Simulation summary

At the ωB97X-D3(BJ) level, the transition state of the gas-phase protolysis Cu(iPr-amd) + (CH3)3CNH2 → Cu((CH3)3CNH) + HiPr-amd (singlet path; HiPr-amd: N,N'-diisopropylacetamidine, iPr-amd: N,N'-diisopropylacetamidinate) shows a Cu-N distance (breaking bond) of 1.92 Å, a Cu-N Mayer bond order (breaking bond) of 0.57, a H-N distance (breaking bond) of 1.36 Å, a H-N Mayer bond order (breaking bond) of 0.52, a Cu-N distance (forming bond) of 1.93 Å and a Cu-N Mayer bond order (forming bond) of 0.62.